[DFT-LDA] MgNSe3 (space group R-3), sheet, 1 layer: electron affinity χ = 5.59 eV